Simulation summary

Within ωB97M-V//PBE0-D3(BJ), the gas-phase reaction MgCp(vinyl) → MgCp + vinyl (remark: not checked against measurements) is found to have a bond dissociation enthalpy at 298 K of 313.2 kJ/mol, a Gibbs energy of reaction at 298 K and 1 bar of 270 kJ/mol, a Gibbs energy of reaction at 500 K and 1 bar of 239 kJ/mol and a Gibbs energy of reaction at 700 K and 1 bar of 208 kJ/mol.

Within HISS, interstitial Cl in amorphous In-Ga-Zn oxide (In:Ga:Zn = 1:4:1) (at a site where it rests at charge -1 as a chloride ion, with Cl bonded to In at 2.53 Å, In at 2.56 Å, Ga at 2.66 Å, Fermi level at the conduction band minimum, against ½Cl2) (remark: a learned potential made the glass; not checked against measurements; one site in one model) is found to have a formation energy (charge -1) of -1.31 eV.

ZnO:Ti (P63mc, [Ti] = 1.2×10²¹ cm⁻³, 2.78% of Zn sites) (periodic charge-neutral doping, pristine r2SCAN lattice constants, SOC not included) was studied in TASK on r2SCAN geometries (remark: not checked against measurements; dopant states pin the Fermi level, so the carrier count is an estimate), where its mean energy of the second-lowest majority-spin Ti d level in the conduction band (above the valence band edge) equals 4.86 eV, its bottom of the second-lowest majority-spin Ti d level in the conduction band (above the valence band edge) equals 4.57 eV, its top of the second-lowest majority-spin Ti d level in the conduction band (above the valence band edge) equals 5.31 eV, its filling of the second-lowest majority-spin Ti d level in the conduction band equals 0.0 % and its share on Ti of the second-lowest majority-spin Ti d level in the conduction band equals 60 %.

Within r2SCAN-D4//ωB97X-D3(BJ), the gas-phase dissociative electron attachment e⁻ + SiH2(CF3) → SiH2 + CF3⁻ (remark: not checked against measurements) is found to have a thermochemical threshold energy at 0 K of 1.26 eV.

gaseous RhI4⁻ (singlet, anion of: rhodium tetraiodide) was studied in PBE0-D3(BJ)//ωB97X-D3(BJ) (remark: a ground state's spin is unsure), where its electronic energy of the triplet relative to the singlet equals -0.09 eV.

Within HSE06 hybrid DFT, Os replacing Si (Os_Si) in α-quartz SiO2 (spin magnetic moments of 0 and 1 μB in charge states 0 and -1, respectively, metastable in charge state -1) (remark: the spin is unsure; a lower electronic state was found; such values missed their lab check) is found to have a relaxation energy (charge 0, from the geometry of charge -1) of 1.89 eV, a Huang Rhys factor (charge 0, from the geometry of charge -1) of 82, an effective phonon energy (charge 0, along the 0/-1 configuration coordinate) of 20 meV, a relaxation energy (charge -1, from the geometry of charge 0) of 1.58 eV, a Huang Rhys factor (charge -1, from the geometry of charge 0) of 52 and an effective phonon energy (charge -1, along the 0/-1 configuration coordinate) of 25 meV.

Ti occupying a single Si vacancy 3.1 Å below the δ-Ni2Si(100) surface with Ni termination (shortest axis b, longest axis c) was studied in rev-vdW-DF2, where its height of Ti above the clean surface's top atoms equals -2.94 Å, its displacement of Ti from the lattice site equals 0.14 Å, its distance from Ti to the nearest Ni equals 2.36 Å, its Bader charge of Ti equals 1.23 e and its largest displacement of a host atom equals 0.17 Å.

Within r2SCAN with semicore states, a Zn atom (bonded to 5 O at 1.92 to 2.30 Å) in Ga-Zn-O in the amorphous phase (Ga:Zn at. ratio 1:2) (quenched sample no. 2, free of defects) (remark: such values missed their lab check; a learned potential made the glass; the sign means little, as η is near 1) is found to have a quadrupole coupling C_Q of ⁶⁷Zn of 15.0 MHz.

an isolated pair of neutral Fe and Mo atoms (lowest electronic state found, head-on collision, by centre-of-mass energy) was studied in scalar-relativistic r2SCAN (remark: not checked against measurements), where its distance of closest approach (at 1 eV) equals 1.625 Å, its distance of closest approach (at 3 eV) equals 1.524 Å, its distance of closest approach (at 10 eV) equals 1.378 Å, its distance of closest approach (at 30 eV) equals 1.210 Å, its distance of closest approach (at 100 eV) equals 0.994 Å and its distance of closest approach (at 300 eV) equals 0.795 Å.

Within r2SCAN meta-GGA, Mn on Ta's site in TaSi2 [P6222] is found to have a Bader charge of Mn of 0.48 e, a magnetic moment of Mn of 2.62 μB, a relaxation volume of -4.6 Å³, a shortest Mn-Si distance of 2.55 Å and a shortest Mn-Ta distance of 3.24 Å.

Within scalar-relativistic CCSD(T), the Al–Ar pair (neutral atoms, isolated) (energies in the center-of-mass system, collision at zero impact parameter, lowest state found) (remark: not checked against measurements; less sure, as one determinant describes the pair poorly) is found to have a distance of closest approach (at 3000 eV) of 0.2546 Å.

A Zn atom (bonded to 4 O; 2.38 Å from the defect) at interstitial H (charge +1; as a hydroxyl; nearest metals Zn at 2.4 Å, Zn at 2.4 Å, In at 2.6 Å, Zn at 2.8 Å and Zn at 2.9 Å) in amorphous 3:1:1 indium-gallium-zinc oxide was studied in r2SCAN meta-GGA (remark: such values missed their lab check; a learned potential made the glass), where its quadrupole coupling C_Q of ⁶⁷Zn equals 22.9 MHz and its field-gradient asymmetry η equals 0.23.

Within scalar-relativistic r2SCAN, the K–Mn pair (neutral atoms, isolated) (unrestricted formalism, lowest electronic state obtained) is found to have an expectation value of S² (0.5 Å apart) of 0.00, an expectation value of S² (0.6 Å apart) of 0.00, an expectation value of S² (0.7 Å apart) of 0.00, an expectation value of S² (0.8 Å apart) of 0.00, an expectation value of S² (0.9 Å apart) of 0.00 and an expectation value of S² (1 Å apart) of 2.00.

A silicon–oxygen divacancy (V_Si–V_O) in sinoite (Si2N2O) (charge -3, spin 1/2, about C1 symmetry, nucleus: N with 3 Si at 1.72 to 1.76 Å, 1.76 Å from the atom with the most spin) was studied in DD-PBE0 on HSE06 geometries, where its isotropic ¹⁴N hyperfine coupling a equals 30.9 MHz, its axial ¹⁴N hyperfine coupling b (A∥ = a + 2b) equals 4.45 MHz, its quadrupole coupling eQVzz/h of ¹⁴N equals -2.11 MHz and its net spin on the atom (in its Voronoi cell) equals 0.089 electrons.

Within HSE06 on r2SCAN+rVV10 geometries, sphalerite-structure Al0.67Sc0.33N:(Ca,Hf) with 2.08 at.% Ca and 2.08 at.% Hf relative to all cations (σ = 0, single SQS configuration, Al30Sc16HfCaN48) (remark: not checked against measurements) is found to have a highest filled level relative to the wurtzite phase's (aligned at the anions) of 0.33 eV and a lowest empty level relative to the wurtzite phase's (aligned at the anions) of -0.84 eV.

the breaking of the Nb-O bond in a cluster model of Nb2O5, NbO(OH)2-ONbO(OH)2, on reaction with H3PO4 in the aqueous phase (pathway with the entering group first bound to the metal, at 1 M etchant with 3 more explicit waters) was studied in LC-ωPBE-D3(BJ)/SMD//B3LYP-D4 (remark: this method missed its lab check; includes the metal's uptake of water; the metal may hold too few waters; forms with a further bridge, which can be much lower, were left out), where its Gibbs energy of the product complex relative to the separated reactants (25 °C) equals -10.1 kJ/mol.

A Si atom (bonded to 1 H at 1.49 Å and 3 Si at 2.34 to 2.40 Å; 0.6 Å into the Si from the interface) in a stack of Al2O3/Si(001) interface was studied in r2SCAN ΔSCF on HSE06 geometries (remark: atoms' shifts narrowly missed their lab check; one small model of the interface; the frozen core made Si's shifts 12% too large in test molecules), where its core-level Si 2p binding-energy shift (relative to the mean line inside the Si) equals 0.09 eV.

Within HSE06 (partly with r2SCAN force constants) + T-matrix and Boltzmann transport, Na on In's site in ZnInGaO4 [R3m] (ordered model, charge -2, no free-carrier scattering, averaged over directions) (remark: the same calculation in r2SCAN missed its lab check on dopants that give free carriers; the defect's scattering is probably a little low; the change in the bonds probably reaches beyond the atoms calculated; the real, disordered material conducts heat much less well) is found to have a lattice thermal conductivity at 300 K (1e17 defects/cm³) of 25.4 W/(m K), a lattice thermal conductivity at 300 K (1e18 defects/cm³) of 25.3 W/(m K), a lattice thermal conductivity at 300 K (1e19 defects/cm³) of 24.9 W/(m K), a lattice thermal conductivity at 300 K (1e20 defects/cm³) of 21.6 W/(m K) and a lattice thermal conductivity at 300 K (1e21 defects/cm³) of 12.3 W/(m K).

Within PW6B95-D3(BJ)//ωB97X-D3(BJ), the gas-phase oxidative addition RhCl(PF3) + CH3CH2I → Rh(C2H5)ClI(PF3) (remark: the same calculation in ωB97M-V missed its lab check on activation energies; backside and radical paths weren't searched) is found to have an activation enthalpy at 298 K (from separated reactants, singlet path) of -56.4 kJ/mol.

tetragonal P42/nmc Hf0.5Zr0.5O2 with Be substituting 3.12% of the cation sites and charge-compensating vacancies on 1.56% of the O sites (σ = 0, single SQS configuration, Zr16Hf15BeO63) was studied in r2SCAN+rVV10, where its mean Bader charge of Be equals 1.76 e, its mean Bader charge of Hf equals 2.73 e, its mean Bader charge of Zr equals 2.69 e and its mean Bader charge of O equals -1.36 e.

Within r2SCAN meta-GGA, an Al atom (bonded to 6 O at 1.87 to 2.09 Å; bonded to the added O; 3.3 Å into the amorphous Al2O3 from the electrode's outer plane) at interstitial O (3.5 Å into the amorphous Al2O3 from the electrode's outer plane) in a stack of amorphous Al2O3 capacitor with Mo(110) electrodes and 6.2 excess O atoms per nm² (remark: one small model of the interface; the stack has a lower, rebuilt form; includes a wider rearrangement of the stack) is found to have a Bader charge of Al (ground state) of 2.60 e and a gain of electrons on the atom with a core hole (in the bands within about 1 eV of the Fermi level) of 0.01.

Rh2As [#225] (geometry optimized at the r²SCAN level) was studied in HSE06 + Boltzmann transport with a constant mean free path (remark: not checked against measurements), where its transverse orbital magnetoresistance Δρ/ρ (averaged over three axes, with field times mean free path at 100 T nm) equals 0.28 %, its transverse orbital magnetoresistance Δρ/ρ (averaged over three axes, with field times mean free path at 1000 T nm) equals 13 %, its longitudinal orbital magnetoresistance Δρ/ρ (averaged over three axes, with field times mean free path at 100 T nm) equals 0.078 % and its longitudinal orbital magnetoresistance Δρ/ρ (averaged over three axes, with field times mean free path at 1000 T nm) equals 1.9 %.

C3H7NO3(aq) (singlet, protonated at alcohol O and amine N; ligand, in any protonation state: L-serinate) was studied in B3LYP-D4/C-PCM with 12 explicit outer waters, where its mean number of hydrogen bonds donated to the outer waters equals 3.3 and its mean number of hydrogen bonds accepted from the outer waters equals 4.7.

Within ωB97M-V//r2SCAN+rVV10, the etch reaction ZrF4(s) + 2 Hhfac(g) → ZrF2(hfac)2(g) + 2 HF(g) of bulk ZrF4 [C2/c] (remark: only r2SCAN+rVV10 has a lab check's verdict) is found to have an overall reaction energy per atom removed of 2.11 eV.